Computed values

According to r²SCAN+rVV10, a (10-10)-oriented surface of AuAlS2 in P63/mmc has a VBM depth below vacuum of 6.31 eV. At the r²SCAN+rVV10 level, Ca3La3GaSi2 in P-62m shows a calculated bandgap of 0.00 eV. At the r2SCAN level, BiSc6Se5 in C2/m shows a net magnetization of 0.00 μ_B/atom. At the r2SCAN level, HfNi2 in I4/mmm shows a modulus of rigidity of 35 GPa and a modulus of elasticity of 97 GPa. At the r2SCAN level, a (100)-oriented surface of ZrTi2S in Cmcm shows a surface formation energy of 1.92 J/m². According to PBE0, MgZn7Hf8F48 in R-3 has a calculated bandgap of 9.47 eV. At the r2SCAN level, the (100) surface of Nb3Bi in Pm-3n (remark: on (100), next to Nb) shows an energy barrier for CH4 dissociation from the molecularly adsorbed state (r²SCAN) of 0.45 eV, a CH4 dissociation barrier starting from the gas-phase molecule at the r2SCAN level of 0.274 eV, a final-state energy for CH4 dissociation onto adjacent sites (r2SCAN) of -0.62 eV and an E_TS for CH4 dissociation in r2SCAN of 0.27 eV. According to r2SCAN, Ba8Ti3Nb4O24 in P3m1 has a formation energy of -3.27 eV/atom. At the r²SCAN+rVV10 level, the (11-1) surface of Cs2SnSe3 in C2/m shows a VBM depth below vacuum of 4.64 eV. According to a search for surface states (r²SCAN+rVV10), chalcopyrite ZnSiP2 in I-42d (remark: may differ on a face or cut of like energy) has a calculated intrusion of empty surface bands into the bulk gap of 0.52 eV, a calculated in-gap extent of occupied surface states above the bulk VBM of 0.00 eV and a calculated portion of the bandgap spanned by surface states of 0.52 eV. At the r2SCAN level, La2Ru2Sn in P4/mbm shows a density of 8.51 g/cm^3, an energy relative to the most stable decomposition products of 122 meV per atom, a cohesion energy of 5.13 eV/atom and an electronic DOS g(E_F) of 0.62 per eV per atom. At the r2SCAN level, GdNiZn in Pnma shows a mean atomic volume of 17.8 A^3/atom. According to r²SCAN+D4, ordered GaSe0.5S0.5 in P-3m1 has an exfoliation energy of 15.1 meV Å⁻², a depth of the highest occupied state below the vacuum level in an isolated layer of 6.246 eV, a net sheet magnetisation of a free-standing layer of 0 μB per nm², a calculated minimum vertical gap of the isolated monolayer minus its band gap of 0.19 eV and a calculated bulk-to-monolayer band-gap widening of 0.90 eV. At the r²SCAN+rVV10 level, Mg2PtGa in P63/mmc shows a calculated bandgap of 0.00 eV. According to r2SCAN, the (110) surface of D03 Fe3Ga in Fm-3m has an E_ads(H) from r2SCAN of -0.80 eV, an E_ads(S) from r2SCAN of -2.58 eV and an E_ads(H) − E_ads(S) (r2SCAN) of 1.78 eV. At the r²SCAN+rVV10 level, La4Ge3 in I-43d shows a density of 6.29 g/cm^3, an energy relative to the most stable decomposition products of -47 meV per atom, a cohesion energy of 5.14 eV/atom and an electronic DOS g(E_F) of 0.03 per eV per atom. According to r²SCAN+U, Mn17Fe13O40 in P-1 has a net magnetization of 0.19 μ_B/atom. At the the study of adsorption in HSE06 (starting from r²SCAN's structures) level, a (100)-oriented surface of Ba2ScPaO6 in Fm-3m shows an adsorption energy E_ads of CO calculated with the HSE06 hybrid functional of -0.20 eV. At the HSE06 level, Sr2BiFeS5 in Pnma shows a calculated direct band gap of 2.13 eV and a calculated energy gap including spin-orbit interaction of 2.04 eV. At the r2SCAN level, a (110)-oriented surface of Nb3Mo2Ru in P4/mmm shows a WF of 4.49 eV. At the r2SCAN level, Fe3GaSi2 in P212121 shows a K_0 of 175 GPa. At the r²SCAN+U level, DyCrO4 in I41/amd (remark: 4f moments left out) shows a net magnetization of 0.17 μ_B/atom. According to HSE06, Mn5O8 in C2/m has a formation energy of -1.81 eV/atom. At the r2SCAN level, the (100) surface of Re2Fe3Al4 in C2/m shows a WF of 4.27 eV. At the r2SCAN level, Ti3TlC in Pm-3m shows a formation energy of -0.53 eV/atom. At the r2SCAN level, Mg5Pt3 in P63/mcm shows a formation energy of -0.73 eV/atom. According to r²SCAN+D4, the (010) surface of HoTe3 in Cmcm has a WF of 4.93 eV. According to r2SCAN, Li3Cu6Al in P21/m has a formation energy of -0.05 eV/atom. According to r2SCAN, Cu2GeTeS2 in Cc has a formation energy of -0.30 eV/atom. At the r2SCAN level, Ti3TcZn2 in P4/mmm shows a modulus of rigidity of 72 GPa and a modulus of elasticity of 185 GPa. At the r2SCAN level, TiV3 in Immm shows an average energy of a set of vacancies of 2.23 eV. At the an optimally tuned hybrid (PBE-based) level, AlTaBr8 in Cmcm shows a tuned SR EXX fraction of 51.5 % and a quadratic spread of the Wannier function used to tune the functional of 1.71 Å².